crystal; space group; theory; remark; ω_max(Γ) [cm^-1]
BaCaS2; P63/mmc; GGA-PBEsol; without LO-TO splitting; 307